Q: What does GFN1-xTB (tight binding) give for SnGe7 (space group Pmm2)?
A: The average volume per atom is 25.2 Å3/atom.

Q: What does PET-OMAD-S+D3(BJ) (machine-learned potential) give for AgBiO2 (space group Pmc21) (+1% biaxial strain in the (001) plane) (remark: doubtful: it relaxed to a cell whose proportions differ from the given one's by over 8%)?
A: The average volume per atom is 14.5 Å3/atom.

Q: What does SevenNet-l3i5 (machine-learned potential) give for D019 Ti3In (remark: without LO-TO splitting)?
A: The highest-frequency Γ mode without LO–TO splitting is 219 1/cm.

Q: What does PET-OMat-S (machine-learned potential) give for TaTiSi4 (space group #38)?
A: The average volume per atom is 14.7 Å3/atom.

Q: What does EAM (force field) give for W3Mo5 (space group #12)?
A: The wavenumber of the lowest-lying optical phonon at the Brillouin zone centre (negative if imaginary) is 113.9 1/cm.

Q: What does DFT-PBE give for InAlSb2 (space group #160) (-1% uniaxial strain parallel to [0001])?
A: The E(ε) − E(0) is 0.777 meV atom⁻¹ and the uniaxial tensile stress (negative in compression) is -0.746 GPa.

Q: What does MACE-MPA-0 (machine-learned potential) give for ErSi2 (space group P6/mmm) (-2% uniaxial strain along [0001])?
A: The E(ε) − E(0) is 2.984 meV atom⁻¹ and the uniaxial tensile stress (negative in compression) is -2.543 GPa.

In the lab, unstrained In2O3 (cubic bixbyite, Ia-3) shows an optical gap of 3.75 eV.
Q: What does PBE0@PBE give for corundum-type In2O3 (space group R-3c) (-3% uniaxial strain along [0001])?
A: The theoretical minimum direct band gap is 3.478 eV.